Simulation summary

crystal & space group & system & functional & remark & result \\
\hline
Si$_{0.5}$Ge$_{0.5}$(100)-p(2×2) (clean, asymmetric-dimer model) & - & N atom (bonded to 3 Si, and to Si of the surface) of intact adsorbed trisilylamine, at a coverage of 0.82/nm² & r²SCAN ΔSCF on r²SCAN+rVV10 geometries & not checked against measurements; one random arrangement of the alloy; at best metastable, as a reacted form is lower & N 1s binding energy shift relative to N bonded to 3 Si in gas-phase SiH$_{3}$(NSi$_{2}$H$_{6}$) 0.28 eV; N 1s BE shift, initial-state part (reference: N bonded to 3 Si in gas-phase SiH$_{3}$(NSi$_{2}$H$_{6}$)) 2.53 eV; electronic relaxation part of the nitrogen 1s XPS shift, referenced to N attached to 3 Si in SiH$_{3}$(NSi$_{2}$H$_{6}$) vapour -2.25 eV \\
amorphous In-Ga-Zn-O (In:Ga:Zn = 3:2:1) & - & O atom (bonded to 3 In at 2.05 to 2.11 Å), pristine structure from quench run 4 & LAK on r²SCAN geometries & such values missed their lab check; a learned potential made the glass & electric quadrupole coupling constant C_Q of the O-17 nucleus 2.03 MHz \\
4H-carborundum & - & substitutional Cl impurity at the C site neighboring an interstitial H atom, at the h site of C, total magnetic moment 0 μ_B for q = 0 and 1 μ_B for q = -1 & hybrid DFT (HSE06) & a lower electronic state was found; depends on the cell's size; such values missed their lab check & structural relaxation energy of the q = 0 state from the atomic positions of the q = -1 state 0.61 eV; mean number of phonons emitted (Huang–Rhys factor) on relaxing in charge state 0 from the charge -1 geometry 11; energy of the effective phonon mode at charge 0, 1D configuration coordinate for the 0/-1 transition 51 meV; structural relaxation energy of the q = -1 state from the atomic positions of the q = 0 state 0.46 eV; mean number of phonons emitted (Huang–Rhys factor) on relaxing in charge state -1 from the charge 0 geometry 8.9; energy of the effective phonon mode at charge -1, 1D configuration coordinate for the 0/-1 transition 46 meV \\
densified form of amorphous SiO$_{2}$ & - & reaction Si-O + HCl → Si-Cl + H-O of one molecule with one Si-O bond, for one 1.64 Å Si–O bond chosen for its low-energy transition state, attacked Si coordinated by 4 O, leaving O by 2 Si, Si–O–Si angle 133° & r²SCAN on r²SCAN+rVV10 geometries & barely checked against measurements; the glass is a bond-switching model; probably about 0.2 eV too low, to judge by coupled cluster on molecules; a higher saddle may lie on the way & transition-state energy relative to the gas-phase molecule and pristine glass 0.94 eV; reaction barrier measured from the molecule's most stable state beside the bond 0.63 eV \\
half-cell reaction [SbOF$_{4}$(OH)]²⁻(aq) + 2 H⁺(aq) + 2 e⁻ ⇌ [SbF$_{4}$(OH)]²⁻(aq) + H$_{2}$O in water & - & - & r²SCAN-D4/SMD//B3LYP-D4 with no outer waters & the same calculation in ωB97M-V/SMD missed its lab check; the method's mean absolute error on like measurements is 0.26 V & standard electrode potential relative to the standard hydrogen electrode (SHE) 0.46 V \\
aluminum segregated at the Ru(0001)∥N-terminated WC-type TaN(0001) coincidence interface & - & one solute per 1.01 nm² of interface, lattice-matched at 16:13 surface cells with a 13.9° twist, mismatch strain of 2.2% and 2.2% taken up by TaN & RPBE & the same calculation in r2SCAN missed its lab check; an idealized interface, with no sites tried inside the TaN; the fracture surfaces are metastable & Rice-Wang strengthening energy per solute atom (positive = strengthening, negative = embrittling), solute remaining on the TaN surface 0.09 eV \\
alpha-aluminum(III) oxide & R$\bar{3}$c & substitutional Cl impurity at the O site neighboring a substitutional F impurity at the O site, charge +1, spin 1/2, about C1 symmetry, nucleus: O with 4 Al at 1.83 to 2.04 Å, 2.04 Å from the atom with the most spin & hybrid DFT (HSE06) & this charge is never the stable one & ¹⁷O A-tensor eigenvalue of smallest magnitude -120 MHz; ¹⁷O principal hyperfine coupling constant (middle by magnitude) -120 MHz; largest-magnitude principal value of the ¹⁷O hyperfine tensor -152 MHz; core contribution to the ¹⁷O Fermi contact term 6.48 MHz \\
a regular As-As bond with added H and F near the interface of Al2O3 on As-terminated In0.5Ga0.5As(001) & - & 1.2 Å into the In0.5Ga0.5As from interface 1, the upper As-terminated (001) face of In0.5Ga0.5As against Al2O3 & HISS & one site in one model; includes a wider rearrangement of the stack; not checked against measurements & E$_{bind}$ (free H and F atom reference, >0 = bound), q = +1 in both initial and final states 7.61 eV; E$_{bind}$ (free H and F atom reference, >0 = bound), q = 0 in both initial and final states 7.80 eV; binding energy (positive if bound) relative to a free H atom and a free F atom (Fermi level at the VBM of In0.5Ga0.5As) 7.73 eV; binding energy (positive if bound) relative to a free H atom and a free F atom (Fermi level at mid-gap of In0.5Ga0.5As) 7.80 eV; binding energy (positive if bound) relative to a free H atom and a free F atom (Fermi level at the CBM of In0.5Ga0.5As) 7.80 eV \\
Si2CN4 & Aea2 & S on N's site, on the 8b site with 1 C neighbours at a mean 1.21 Å, with chemical potentials relative to the elements of 0 eV for S and 0 eV for N & r²SCAN with HSE06 band edges & the host itself is unstable; the chemical potentials are unsure; not converged with the cell's size; not checked against measurements & defect formation energy at the valence band maximum (q = -2) 10.70 eV \\
HfSiO4 & I41/amd & Al on Si's site next to Ti on Hf's site, charge 0, spin 1/2, about Cs symmetry, nucleus: Al with 4 O at 1.70 to 1.83 Å, part of the defect, 1.83 Å from the atom with the most spin & DD-PBE0 on HSE06 geometries & - & net spin within the atom's Voronoi cell -0.004 electrons \\
first intermediate in the aqueous cleavage of the Si-O bond of Si(OH)3-OH by H2PO4⁻ & - & 3 further explicit waters, etchant at 1 mol/L, associative path; at this point: adduct & B3LYP-D4/C-PCM & - & Si-O bond distance (bond to the leaving group) 1.694 angstrom \\
atomic N adsorbed on fluorinated wurtzite ZnO(0001), with 5.6 bridging F per nm² & - & surface coverage 0.92 /nm² & HSE06-D3//r²SCAN+rVV10 & not checked against measurements; the slab has an unscreened polarization field; a bond of the surface opens & E$_{slab}$+ads − E$_{slab}$ − E$_{ads}$,free -1.77 eV; E$_{ads}$ (vs. ½ N$_{2}$) 3.14 eV \\
H interstitial in a metal–insulator–metal stack of amorphous Al$_{2}$O$_{3}$ with Ru(0001) electrodes & - & interface 1, 3.4 Å from the electrode's outermost plane, within the amorphous Al$_{2}$O$_{3}$, 10.5×10¹³ per cm² & LAK & one site in one model; only one void was searched; not checked against measurements & defect formation energy at the electrode Fermi level, referenced to H$_{2}$ molecules 0.44 eV \\
HBr-covered GaN(10$\bar{1}$0) (3.0 HBr/nm², initially bare) & - & A = 0.99 nm² per surface cell & rev-vdW-DF2//r²SCAN+rVV10 & - & change in the vacuum level from the unmodified surface, with potentials aligned deep in the slab 0.88 eV \\
the reaction MoCp(CO)2(NO)* → MoCp(CO)2* + NO* on Mo(111) & - & - & optB88-vdW//rev-vdW-DF2 & the same calculation in rev-vdW-DF2 missed its lab check; an adsorbate's ring lies on the surface, and has nearly left its metal; it probably has a faster way to split & E$_{TS}$ − E$_{IS}$, with the adsorbed reactant as initial state 0.06 eV \\
prereactive complex in the gas-phase abstraction reaction of InCl$_{3}$ with GeH$_{3}$ forming InCl$_{2}$ and GeH$_{3}$Cl & - & spin multiplicity 2 & ωB97M-V//ωB97X-D3(BJ) & not checked against measurements & enthalpy relative to the separated reactants at 298 K -40.2 kJ/mol \\
amorphous In-Ga-Zn oxide (In:Ga:Zn = 2:3:1) & - & O atom (bonded to 1 In, 1 Ga and 1 Zn; 2.85 Å from the defect) at an O vacancy (charge +2; the missing O was bonded to 2 In, 1 Ga and 1 Zn; nearest metals In at 2.1 Å, Ga at 2.2 Å, In at 2.3 Å, Zn at 2.6 Å and In at 3.2 Å) & HSE06 on r²SCAN geometries & such values missed their lab check; a learned potential made the glass & electric quadrupole coupling constant C_Q of the O-17 nucleus 3.39 MHz \\
the gas-phase dissociative ionization e⁻ + Mg(OH)(acac) → Mg(OH) + acac⁺ (rearranged) + 2 e⁻ & - & acac: acetylacetonato & B2GP-PLYP-D3(BJ)//ωB97X-D3(BJ) & not checked against measurements & thermodynamic energy threshold E$_{thr}$ at 0 K 13.57 eV \\
(0001) slab in vacuum with 7 cation layers cleaved from bulk wurtzite GaN (space group P6_3mc) & - & 2×2 lateral cell, 3 adsorbed OH⁻ on the positive polar face and 3 H⁺ on the negative one, 1 Al on Ga sites per 35 Å² in the first cation layer of the negative face & LDA on r²SCAN+rVV10 geometries & the same calculation in r2SCAN+rVV10 missed its lab check & dopant segregation energy referenced to the central layers of the film (negative values favour segregation) -0.001 eV per Al \\
second transition state in the aqueous cleavage of the Si-C bond of Si(OH)3-CH2SiH3 (a cluster model of SiC or SiCO) by water & - & 6 further explicit waters, in pure water, associative path; at this point: Si-C breaks and 2 H transfers & ωB97M-V/SMD//B3LYP-D4 & - & Wiberg index of the scissile Si–C bond to the leaving group 0.16; IAO partial charge of the central Si 1.89 e; charge of the departing C atom in the intrinsic atomic orbital basis -1.24 e \\
(0001) face of beta-Si$_{3}$N$_{4}$ carrying 6.0 NH$_{2}$ sites and 6.0 NH sites per nm² & - & band of the symmetric N-H stretch of NH2 bonded to Si (one mode per cell) at the reacting site before the step N-H* + N-HfCl3* → (N)2HfCl2* + HCl (earlier: HfCl4 binds at N-H and loses Cl as HCl), A$_{cell}$ = 1.5 nm² & DFT (PBEsol) & - & average length of the stretching bonds 1.019 angstrom \\
AlN(10$\bar{1}$0) with 1 ML of NH$_{2}$ on Al and 1 ML of H on N (1 ML = one per top-layer atom of that element) & - & Si atom (in C4H13N2Si; bonded to H and 2 N, and to N of the surface) of the adsorbed product of the step N-H* + SiH(NMe2)3 → N-SiH(NMe2)2* + HNMe2, at a coverage of 1.08/nm² & HSE06 ΔSCF on r²SCAN+rVV10 geometries & not checked against measurements; the product may have lower forms & shift in Si 2p3/2 binding energy relative to Si bonded to H and 3 N in SiH(NMe2)3 gas -1.12 eV \\
reaction TiCpCl3* → TiCpCl2* + Cl* on Al-terminated γ-TiAl(110) precovered with 3.7 CH3CH(CH2)CH3 per nm² & - & lateral cell area: 1.37 nm² & optB88-vdW//rev-vdW-DF2 & the same calculation in rev-vdW-DF2 missed its lab check on clean surfaces' barriers; the surface itself rearranges; the barrier may be too high, as the path starts above the reactants' lowest state; the layer rearranges into a higher form than its reference, and a lower one may exist; may include a further rebuilding of the surface & E$_{TS}$ − E$_{IS}$, with the adsorbed reactant as initial state 0.76 eV \\
diamond-cubic germanium & Fd$\bar{3}$m & substitutional P neighboring a single vacancy, net magnetization 0 μB (q = -1), 1 μB (q = -2) & hybrid DFT (HSE06) & the spin is unsure; depends on the cell's size & (-/2-) charge transition level above the VBM 0.42 eV; (-/2-) charge transition level below the CBM 0.38 eV \\